DFT results

Task: estimate the DFT (r2SCAN) result for interstitial I (I_i) in CoSi in #198 (preferred site: substitutional I_Si with a Si_Co antisite and an off-lattice Co, nearest neighbours of I: 6 Co, 7 Si).
Answer: net Bader charge of iodine -0.02 e and I Bader volume 17.0 Å^3

Task: estimate the r²SCAN+rVV10//rev-vdW-DF2 result for IrF4 on the (100) surface of iridium (remark: the same calculation in rev-vdW-DF2 missed its lab check on binding energies).
Answer: harmonic-oscillator adsorption free energy at 10 Pa, 200 °C -2.03 eV, harmonic-oscillator adsorption free energy at 10 Pa, 300 °C -1.75 eV and harmonic-oscillator adsorption free energy at 10 Pa, 400 °C -1.49 eV

Q: What does r²SCAN on HSE06 geometries give for N incorporated on the O sublattice paired with Ge incorporated on the Y sublattice (N_O–Ge_Y) in cubic Y2O3 (charge -1, spin 1/2, on the Y site with 6 O at a mean 2.28 Å, about C1 symmetry, nucleus: Ge with 1 N at 1.82 Å and 2 O at 1.91 to 1.95 Å, part of the defect and with the most spin) (remark: this charge is never the stable one)?
A: The germanium-73 quadrupole coupling constant (QCC) is 62.2 MHz and the local spin population from Voronoi analysis is 0.457 electrons.

Task: estimate the DFT (r2SCAN) result for Ge incorporated on the Si sublattice (Ge_Si) in Ni3Si in #221 (chemical potentials bounded by the elemental phases or spontaneous vacancy formation, competing compounds not considered) (remark: not checked against measurements).
Answer: dissolution energy of Ge from bulk Ge (Ni-rich) -0.94 eV and dissolution energy of Ge from bulk Ge (Si-rich) 0.80 eV

Task: estimate the detailed balance with unit sticking on r²SCAN+rVV10//rev-vdW-DF2 result for CH3Cl on Al/Cu-terminated η2-CuAl(001) (axis setting b < c < a) (remark: the same calculation in rev-vdW-DF2 missed its lab check on binding energies).
Answer: log10 k_des(200 °C) in s⁻¹ 10.2, log10 k_des(300 °C) in s⁻¹ 10.9 and log10 k_des(400 °C) in s⁻¹ 11.4

Q: What does DFT (PBEsol) give for Ta-vacancy-assisted migration of Ta-site Cr in theta-TaN in #187 (path: the lowest for long-range travel within one plane) (remark: a rival form or path lies close; a doubtful electronic state; not checked against measurements)?
A: The energy barrier to migration with the cell volume changed hydrostatically by -1.5% is 3.448 eV, the energy barrier to migration with the cell volume changed hydrostatically by +1.5% is 3.235 eV, the E_m at -2% biaxial (001) in-plane strain is 3.566 eV, the E_m under [100] uniaxial stress at -1% strain (most favourable orientation) is 3.287 eV and the E_m under [100] uniaxial stress at +1% strain (most favourable orientation) is 3.259 eV.

Q: What does LDA on r²SCAN+rVV10 geometries give for a free-standing (101) film of 6 cation layers cut from tetragonal (P42/nmc) Hf0.5Zr0.5O2 (indexed on a 3.6 × 3.6 × 5.2 Å cell, Hf and Zr in alternate planes, bare, doped with 1 Si for Hf per 45 Å² cell, dopants in the outermost cation layer) (remark: the same calculation in r2SCAN+rVV10 missed its lab check; the doped film is only metastable)?
A: The ΔE_seg of Si from the film centre (favourable if < 0) is -0.017 eV per Si.

Task: estimate the rev-vdW-DF2 on r²SCAN+rVV10 geometries result for the reaction Na-O + HF → Na-F + H-O of one molecule with one Na-O bond in Na2Si2O5 glass (single Na–O bond (2.2 Å) chosen for low TS and product energies, attacked Na with 3 O neighbours, leaving O with 1 Si and 2 Na neighbours at angles of 87° and 145° to the bond) (remark: the same calculation in r2SCAN+rVV10 missed its lab check on reaction energies; a learned potential made the glass; other bonds change too; the search is unsure in glasses with a metal; the molecule falls apart with no barrier).
Answer: reaction energy ΔE referenced to the isolated molecule and the bare glass, negative if favorable -1.89 eV

Task: estimate the RPBE result for a periodically ordered alloy containing 1 Au_Cu per 16 Cu lattice sites in Cu in #225 (Cu15Au, no net charge, symmetry Im-3m, stretched along [110], other stresses zero) (remark: not checked against measurements; earlier instabilities weren't tested).
Answer: ideal tensile strength (first maximum of the true stress) 4.00 GPa, ε_eng at peak tensile stress 7.5 % and relative change in ideal tensile strength (ITS) compared with the undoped material -9.8 %

Task: estimate the DFT (r2SCAN) result for P trapped at a vacancy of Al in TiAlN2 in I41/amd (P next to 3 N, one Ti atom moved from its own site to a site of Al) (remark: not checked against measurements; the small cell strains the interstitial, raising its energy; the lone vacancy reconstructs, with one Ti atom moved from its own site to a site of Al).
Answer: binding energy of interstitial phosphorus to the vacancy excluding ZPE (positive for attraction) 3.61 eV and interstitial P–vacancy binding energy including zero-point energy (positive = attractive) 3.63 eV

Q: What does DFT (r2SCAN) give for Pt2Si in I4/mmm (in shear on (010) along [100], other stresses relaxed)?
A: The d_min(Pt–Pt) at peak stress (neighbor pairs of the unstrained lattice) is 2.74 angstrom, the longest Pt–Pt bond length at peak stress (bonds as defined in the unstrained crystal) is 2.97 angstrom, the min. Pt-Si distance at max. stress (neighbors defined at zero strain) is 2.47 angstrom and the length of the longest original Pt–Si bond at the stress maximum is 2.48 angstrom.

Task: estimate the DFT (r2SCAN) result for H incorporated on the C sublattice (H_C) in 4H-SiC (4H polytype, H displaced from the quasi-cubic C site, q = -1) (remark: rough, as a distortion around the defect is nearly unstable).
Answer: on-site force constant of H along the softest direction 2.7 eV/Å², H self-force constant in the principal direction of intermediate stiffness 2.9 eV/Å² and on-site force constant of H along the stiffest direction 12.8 eV/Å²